{"formula": "aqueous cleavage of the Ge-Ge bond of GeH3-GeH3 (a cluster model of germanium) by HF with H3O⁺", "case": "direct mechanism with no adduct intermediate, 3 additional explicit waters, preformed etchant complex at 1 mol/L", "xc": "ωB97M-V/SMD//B3LYP-D4", "remark": "this method missed its lab check", "Gibbs energy of the reactant complex relative to the separated reactants (25 °C) [kJ/mol]": 30.7, "Gibbs energy of the product complex relative to the separated reactants (25 °C) [kJ/mol]": 14.3}
{"formula": "HfZrO4", "sg": "Pc", "case": "La on Zr's site next to a vacancy of O, on the O site with 1 Hf + 2 Zr neighbours at a mean 2.11 Å, net spin 0 μB at charge -1 and 1 μB at charge -2", "xc": "DD-r²SCAN", "remark": "one charge is never the lowest (negative U)", "transition level above valence band (-1/-2) [eV]": 5.65, "transition level below conduction band (-1/-2) [eV]": 0.68}
{"formula": "AlN(0001) surface with 3/4 of the topmost Al atoms terminated by NH₂ and the remaining 1/4 by NH₃", "case": "Al atom (bonded to 3 C, and to N of the surface) of intact adsorbed AlEt3, θ = 1.00 nm⁻²", "xc": "r²SCAN ΔSCF on r²SCAN+rVV10 geometries", "remark": "its lab check passed, but had no case like this; the slab has an unscreened polarization field", "final-state (screening) part of the Al 2p3/2 shift (relative to the substrate's own line) [eV]": 0.28}
{"formula": "nickel silicide (NiSi₂)", "sg": "Fm3̄m", "case": "randomly distributed substitutional Cl on Si sites, Si-site fraction 4%, overall site fraction 2.9/100", "xc": "DFT (PBEsol)", "remark": "many defects may have changed form on relaxing", "density of states at the Fermi level [states/(eV atom)]": 0.29}
{"formula": "hydroxylated monoclinic ZrO₂(1̄11) surface (4.5 bridging OH/nm²)", "case": "F atom (bonded to C; one of 7 alike) of intact adsorbed octafluorocyclobutane, θ = 0.75 nm⁻²", "xc": "HSE06 ΔSCF on r²SCAN+rVV10 geometries", "remark": "not checked against measurements", "core-level F 1s binding-energy shift (relative to F bonded to C in gaseous C4F8) [eV]": -0.51}
{"formula": "bare Mo(110)", "case": "C atom (in CH3Zn; bonded to 3 H and Zn) of reacted ZnMe2 (split into CH3Zn (on Mo) and CH3 (on Mo)), coverage 0.89 per nm²", "xc": "r²SCAN on r²SCAN+rVV10 geometries", "remark": "other products may be lower; a charge-transfer final state, so the main line may lie higher", "Bader charge of C (with the core hole, counting its charge) [e]": -1.17, "adsorbate's gain of Bader electrons with the core hole (which overstates the charge transfer)": 0.68}
{"formula": "amorphous InGaZnO_x (In/Ga/Zn molar ratio 5/1/6)", "case": "O atom (of a hydroxyl; neighbours Zn at 1.96 Å (which has 4 O), Zn at 1.99 Å (4 O), In at 2.18 Å (4 O); H at 1.008 Å; 1.01 Å from the defect) at interstitial H (charge +1; as a hydroxyl; nearest metals Zn at 2.4 Å, Zn at 2.4 Å, In at 2.6 Å, Ga at 2.7 Å and In at 2.9 Å)", "xc": "HSE06 on r²SCAN geometries", "remark": "such values missed their lab check; a learned potential made the glass", "quadrupole coupling C_Q of ¹⁷O [MHz]": -3.59, "field-gradient asymmetry η": 0.63}
{"formula": "vacant O site near the interface of orthorhombic-phase HfO₂(100) on amorphous Al₂O₃", "case": "2.1 Å on the HfO₂ (orthorhombic) side of interface 2, site bonded to 3 hafnium atoms", "xc": "hybrid DFT (HSE06)", "remark": "one site in one model; shallow levels aren't counted", "stable charge with the Fermi level at the VBM of orthorhombic HfO2 [e]": 2, "stable charge with the Fermi level at the CBM of orthorhombic HfO2 [e]": -2}